Simulation summary

We ran HSE06 on Cl at the As position in CdAs₂ (cadmium diarsenide) [I4₁22] (1 in 16) and found that its theoretical HOMO-LUMO gap is 0.000 eV. When a neutral H interstitial in ScHfPt₆ [P4/mmm] (32-atom cell) is calculated with BEEF-vdW, the DOS near E_F (about ±0.4 eV) is 0.373 states/eV per atom.